Calculated properties

CCr3N(131) slab in Cmcm, no. 63 by DFT (r2SCAN) -> workfunction 4.26 eV
C6H8N4S in C2/c, (100) surface by r2SCAN+rVV10 -> E_vac − E_VBM 5.60 eV
BLuNi4 in P6/mmm, no. 191 by r2SCAN+rVV10 -> bulk modulus 189 GPa
Ba2N2Zn in I4/mmm, no. 139 by r2SCANh -> ΔEf -0.59 eV per atom
Ag8In2Sn in C2/m, no. 12 by DFT (r2SCAN) -> volumetric mass density 9.76 g/cc, energy relative to competing phases 33 meV/atom, cohesive energy per atom 2.82 eV per atom, total density of states (TDOS) at EF 0.27 per eV per atom
GeLaSe3 in P21/c, no. 14 by hybrid DFT (HSE06) -> calculated minimum direct band gap 2.51 eV, calculated band gap with SOC 2.25 eV
Gd3Al5O12 garnet, Cu at an interstitial site (Cu_i) by DFT (r2SCAN) -> ΔV on adding one Cu atom 17.3 Å³, change in total cell magnetisation on addition of one copper atom 1 μB
manganese phosphorus triselenide (MnPSe3) in R-3, no. 148 by r2SCAN+rVV10 -> shear modulus of elasticity 18 GPa, modulus of elasticity in tension 45 GPa